Q: What does PBEsol give for V4NbZr [F-43m] (remark: doubtful)?
A: The intrinsic resistivity at 300 K is 96.1 uOhm cm.

Q: What does PBEsol give for Mo2WTa3 [P4/mmm]?
A: The intrinsic resistivity at 300 K is 4.7 uOhm cm.

Task: estimate the PBEsol result for Cu2NbTiSi4 [P4mm].
Answer: intrinsic resistivity at 300 K 19.1 uOhm cm

Task: estimate the r2SCAN result for CaIrCu [Imma].
Answer: intrinsic resistivity at 300 K 63.3 uOhm cm